Computed values

Calculations on BiPO4 (bismuth orthophosphate) in I41/a, #88 with PBEsol yield a CBM effective mass of 0.61 m0.